[B3LYP-D4/C-PCM with no outer waters] [Co(C₆H₄O₂)₂]²⁻ dianion in the aqueous phase, distorted tetrahedral, quartet, ligand bound by 4 phenolic O; ligand, in any protonation state: catecholate: zero-point energy = 451.1 kJ/mol, coordination number of Co = 4
[B3LYP-D4/C-PCM with no outer waters] [CeF₆]³⁻ dissolved in water, octahedral, S = 1/2: zero-point energy = 15.1 kJ/mol, harmonic wavenumber of the symmetric stretch of the bonds to Ce = 369 cm-1, coordination number of Ce = 6
[B3LYP-D4/C-PCM with no outer waters] aqueous [CrO3F2]²⁻, trigonal bipyramidal, singlet: zero-point energy = 33.3 kJ/mol, coordination number of Cr = 5
[B3LYP-D4/C-PCM with no outer waters] aqueous [Cu(C2O4)2]³⁻, distorted T-shaped, singlet, ligand bound by 3 carboxyl O; ligand, in any protonation state: oxalate: zero-point energy = 131.4 kJ/mol, coordination number of Cu = 3
[B3LYP-D4/C-PCM with no outer waters] [CrO₄]²⁻ dianion in the aqueous phase, singlet, tetrahedral structure: zero-point energy = 31.8 kJ/mol, harmonic wavenumber of the symmetric stretch of the bonds to Cr = 898 cm-1, coordination number of Cr = 4
[B3LYP-D4/C-PCM with no outer waters] [Fe(CN)₆]³⁻ dissolved in water, octahedral, doublet, ligand bound by 6 C; ligand, in any protonation state: cyanide (remark: a species' energy may be somewhat high, as it was relaxed in another filling of its open shell): zero-point energy = 128.9 kJ/mol, coordination number of Fe = 6
[B3LYP-D4/C-PCM with no outer waters] aqueous [GaCl6]³⁻, octahedral, singlet: zero-point energy = 14.0 kJ/mol, harmonic wavenumber of the symmetric stretch of the bonds to Ga = 247 cm-1, coordination number of Ga = 6
[B3LYP-D4/C-PCM with no outer waters] aqueous H₂PO₂⁻ ion, singlet; ligand, in any protonation state: hypophosphite: zero-point energy = 67.7 kJ/mol
[B3LYP-D4/C-PCM with no outer waters] [TiCl₆]²⁻ dianion in the aqueous phase, octahedral structure, 2S + 1 = 1: zero-point energy = 16.9 kJ/mol, harmonic wavenumber of the symmetric stretch of the bonds to Ti = 305 cm-1, coordination number of Ti = 6
[B3LYP-D4/C-PCM with no outer waters] aqueous C5H5N, singlet; ligand, in any protonation state: pyridine: zero-point energy = 232.2 kJ/mol
[B3LYP-D4/C-PCM with no outer waters] aqueous [TiF6]²⁻, octahedral, singlet: zero-point energy = 29.7 kJ/mol, harmonic wavenumber of the symmetric stretch of the bonds to Ti = 573 cm-1, coordination number of Ti = 6
[B3LYP-D4/C-PCM with no outer waters] [CrCl₆]³⁻ dissolved in water, octahedral quartet, three unpaired electrons: zero-point energy = 15.8 kJ/mol, harmonic wavenumber of the symmetric stretch of the bonds to Cr = 249 cm-1, coordination number of Cr = 6